TlVOF4 [P21/c] by PBE+U -> net magnetic moment μ 0.00 μ_B/atom
WMo3Te8 [Pmm2] by HSE -> theoretical min. direct gap 1.232 eV